With HSE, we obtain for the (111) surface of Rb2PdI6 in Fm-3m (6.4 Å film) a calculated smallest direct gap of 1.228 eV.